Calculated properties

crystal, space group, functional, remark, bulk over shear modulus, longitudinal sound speed [km/s], transverse sound speed [km/s], mean sound speed [km/s], Debye temperature [K], minimum lattice thermal conductivity [W/(m K)]
Al₂Zr₄S, C2/m, r2SCAN meta-GGA, "metallic, and in good metals electrons carry most of the heat", 2.11, 6.04, 3.25, 3.63, 398, 0.95
GaCa₂Sr, Cmcm, r2SCAN meta-GGA, "metallic, and in good metals electrons carry most of the heat", 1.82, 3.75, 2.11, 2.35, 213, 0.41
GaAuTi₆, Pm3̄, r2SCAN meta-GGA, "metallic, and in good metals electrons carry most of the heat", 1.76, 5.72, 3.25, 3.61, 424, 1.1
Y6Sb2Te3S, C2/m, r²SCAN+rVV10, "metallic, and in good metals electrons carry most of the heat", 1.71, 4.52, 2.59, 2.88, 282, 0.59
GaPt₅P, P4/mmm, r2SCAN meta-GGA, "metallic, and in good metals electrons carry most of the heat", 3.21, 4.45, 2.09, 2.35, 283, 0.79
Bi3Se4, C2/m, r²SCAN+rVV10, "metallic, and in good metals electrons carry most of the heat", 4.45, 2.72, 1.13, 1.28, 121, 0.28
TiScSi₂, Amm2, r2SCAN meta-GGA, "metallic, and in good metals electrons carry most of the heat", 1.51, 7.92, 4.70, 5.20, 610, 1.5
cesium niobate (CsNbO₃), P2₁/c, r2SCAN meta-GGA, -, 2.51, 3.74, 1.91, 2.13, 238, 0.59
AuSrBaGe₂Si, Fmmm, r2SCAN meta-GGA, "metallic, and in good metals electrons carry most of the heat", 1.42, 4.26, 2.57, 2.84, 286, 0.60
Mn₂ZnMgO₆, R3, r²SCAN+U, -, 2.16, 7.70, 4.12, 4.60, 641, 1.9
RhFe₃, P4/mmm, r2SCAN meta-GGA, "metallic, and in good metals electrons carry most of the heat", 2.17, 6.03, 3.22, 3.60, 460, 1.3
CuAg₅F₈, I4̄, r2SCAN meta-GGA, -, 4.85, 3.49, 1.41, 1.59, 201, 0.63
Zn₃PtY₃, Imm2, r2SCAN meta-GGA, "metallic, and in good metals electrons carry most of the heat", 2.75, 3.90, 1.93, 2.16, 230, 0.55
NiW₃P₄, Pm, r2SCAN meta-GGA, "metallic, and in good metals electrons carry most of the heat", 2.12, 5.55, 2.99, 3.33, 411, 1.1
Rb2Te, P63/mmc, r²SCAN+rVV10, -, 2.02, 2.59, 1.41, 1.58, 136, 0.25
MnCr₂Mo₃B₄, Amm2, r2SCAN meta-GGA, "metallic, and in good metals electrons carry most of the heat", 1.38, 8.19, 4.97, 5.49, 754, 2.1